compound; space group; system; functional; remark; result
C15 CaPt2; Fd-3m; Au substituting for Pt, 25% Au; PW91; -; density of electronic states g(E) within roughly 0.4 eV on either side of the Fermi level 0.520 states/eV per atom
AlIn; #123; -; DFT-PBE; doubtful; density of electronic states g(E) within roughly 0.4 eV on either side of the Fermi level 0.441 states/eV per atom
PtSe; #131; antimony at the selenium position, on 1 of 16 sublattice sites; DFT-PBEsol; -; density of electronic states g(E) within roughly 0.4 eV on either side of the Fermi level 0.413 states/eV per atom
InGaP2; R-3m; neutral P vacancy, 28-atom cell; DFT-PBEsol; -; density of electronic states g(E) within roughly 0.4 eV on either side of the Fermi level 0.343 states/eV per atom
SnSi3; R-3m; neutral Sn interstitial, 32-atom cell; WC; -; density of electronic states g(E) within roughly 0.4 eV on either side of the Fermi level 0.165 states/eV per atom
Ta2NbW5C2N6; #107; -; revTPSS; -; density of electronic states g(E) within roughly 0.4 eV on either side of the Fermi level 0.398 states/eV per atom
PtPd5GeSi2; #1; -; DFT-PBEsol; -; density of electronic states g(E) within roughly 0.4 eV on either side of the Fermi level 0.227 states/eV per atom
TiCoSi; #157; neutral silicon vacancy defect (next to 6 Co and 3 Ti), 27-atom supercell; vdW-DF-C09; -; density of electronic states g(E) within roughly 0.4 eV on either side of the Fermi level 0.783 states/eV per atom
MnNiP; #189; neutral manganese-on-nickel antisite, 27-atom supercell; DFT (LDA); -; "density of electronic states g(E) within roughly 0.4 eV on either side of the Fermi level 0.609 states/eV per atom; spin polarization ratio near the Fermi energy -37.70 %; cell spin magnetic moment 24.05 Bohr magnetons; largest local spin magnetic moment μ_spin 2.846 Bohr magnetons"
Sr2MgIn3Ag2; I4mm; -; DFT-r2SCAN; -; density of electronic states g(E) within roughly 0.4 eV on either side of the Fermi level 0.392 states/eV per atom
Ti3Co3SiGe2; #174; -; PW91; -; "density of electronic states g(E) within roughly 0.4 eV on either side of the Fermi level 0.785 states/eV per atom; spin polarization ratio near the Fermi energy 1.11 %; largest local spin magnetic moment μ_spin 0.057 Bohr magnetons"
Ti4PtAl7; #47; -; RPBE; -; density of electronic states g(E) within roughly 0.4 eV on either side of the Fermi level 0.567 states/eV per atom
NbW3Te8; #6; neutral tellurium vacancy defect (site 8 of 8), 24-atom supercell; rev-vdW-DF2; -; density of electronic states g(E) within roughly 0.4 eV on either side of the Fermi level 0.402 states/eV per atom
BiSbTe3; #71; arsenic at the tellurium position (next to 4 Bi and 2 Sb), 8.33% As-doped; DFT-PBE; doubtful: differences from other cells or methods may come from unequal k-meshes, smearings or other settings; density of electronic states g(E) within roughly 0.4 eV on either side of the Fermi level 0.625 states/eV per atom
zincblende SnGe; -; -; DFT (LDA); -; "density of electronic states g(E) within roughly 0.4 eV on either side of the Fermi level 0.055 states/eV per atom; Voigt–Reuss–Hill shear modulus 32.68 GPa; Hill-averaged Young's modulus 81.94 GPa; VRH Poisson's ratio 0.254; speed of sound (longitudinal, polycrystalline) 4.199 km s⁻¹; speed of sound (shear waves, polycrystal) 2.412 km s⁻¹"
Nb3Ir; #223; neutral niobium-on-iridium antisite, 32-atom supercell; DFT-r2SCAN; -; density of electronic states g(E) within roughly 0.4 eV on either side of the Fermi level 0.705 states/eV per atom
In2Ga4P3Sb3; #25; neutral gallium vacancy defect (next to 4 P), 24-atom supercell; DFT-PBE; -; density of electronic states g(E) within roughly 0.4 eV on either side of the Fermi level 0.247 states/eV per atom
ZrTiTeSe3; -; 2D slab; DFT-PBE; -; "density of electronic states g(E) within roughly 0.4 eV on either side of the Fermi level 0.264 states/eV per atom; enthalpy of mixing from the two-dimensional end members ZrTiSe4 and ZrTiTe4 of the same structure type -8.221 meV per atom"
CsBi2; #227; cadmium at the bismuth position, on 1 of 16 sublattice sites; DFT-PBEsol; -; density of electronic states g(E) within roughly 0.4 eV on either side of the Fermi level 0.444 states/eV per atom
θ-Al2Cu; #140; neutral interstitial nitrogen, 24-atom supercell; DFT-PBEsol; -; density of electronic states g(E) within roughly 0.4 eV on either side of the Fermi level 0.316 states/eV per atom
CoNi3Si8; #221; arsenic at the silicon position, 12.5% As-doped; DFT (LDA); -; density of electronic states g(E) within roughly 0.4 eV on either side of the Fermi level 0.271 states/eV per atom
In3Te4; #166; selenium at the tellurium position (3-fold site), on 1 of 16 sublattice sites; optB88-vdW; -; density of electronic states g(E) within roughly 0.4 eV on either side of the Fermi level 0.257 states/eV per atom
HfWCN; P3m1; -; LAK; -; density of electronic states g(E) within roughly 0.4 eV on either side of the Fermi level 0.378 states/eV per atom
MnCoPt3Ni3; #99; -; LAK; -; "density of electronic states g(E) within roughly 0.4 eV on either side of the Fermi level 0.552 states/eV per atom; spin polarization ratio near the Fermi energy -43.08 %; largest local spin magnetic moment μ_spin 3.941 Bohr magnetons"
Co4HfZrGe4; #65; -; DFT-r2SCAN; -; density of electronic states g(E) within roughly 0.4 eV on either side of the Fermi level 0.587 states/eV per atom
Pt3TeSe5; #156; -; rev-vdW-DF2; -; density of electronic states g(E) within roughly 0.4 eV on either side of the Fermi level 0.287 states/eV per atom
Hf6O; #163; carbon at the oxygen position, 12.5% C-doped; DFT-PBEsol; -; density of electronic states g(E) within roughly 0.4 eV on either side of the Fermi level 0.597 states/eV per atom
Al3V3C4O4; #6; neutral oxygen vacancy defect (next to 3 V), 28-atom supercell; DFT-PBE; -; "density of electronic states g(E) within roughly 0.4 eV on either side of the Fermi level 0.358 states/eV per atom; spin polarization ratio near the Fermi energy 54.49 %; cell spin magnetic moment 4.908 Bohr magnetons; largest local spin magnetic moment μ_spin 1.009 Bohr magnetons"
Hf2Ti2C3N; #166; neutral carbon self-interstitial, 32-atom supercell; r2SCAN+rVV10; -; density of electronic states g(E) within roughly 0.4 eV on either side of the Fermi level 0.202 states/eV per atom
HfZrTiN3; #156; -; optB88-vdW; -; density of electronic states g(E) within roughly 0.4 eV on either side of the Fermi level 0.348 states/eV per atom
Ir5Sn7; I4mm; Sb substituting for Sn (site 2 of 3), 14.3% Sb; rSCAN; -; density of electronic states g(E) within roughly 0.4 eV on either side of the Fermi level 0.233 states/eV per atom
CdCu2; #141; -; DFT-r2SCAN; -; density of electronic states g(E) within roughly 0.4 eV on either side of the Fermi level 0.338 states/eV per atom